DFT results

- TaFeP (space group Pnma): r²SCAN plasma energy ħω_p 1.9 eV, root mean square electron velocity on the Fermi surface 0.27 ×10⁶ m/s, logarithmic average phonon frequency ω$_{log}$ 25 meV, Allen–Dynes root-mean-square phonon frequency ω$_2$ 31 meV, EPC constant λ × second moment of the phonon energy ⟨ω²⟩ 140 meV², phonon energy at 50% of the integrated e-ph coupling strength λ 27 meV
- SrPd$_5$ (space group P6/mmm): r²SCAN plasma energy ħω_p 4.7 eV, root mean square electron velocity on the Fermi surface 0.42 ×10⁶ m/s, Fermi-level density of states g(E$_F$) summed over spin 0.87 per eV per atom, λ$_{ep}$ 0.37, λ$_{tr}$ 0.40, phonon energy ħω where cumulative λ$_{tr}$(ω) reaches λ$_{tr}$/2 10 meV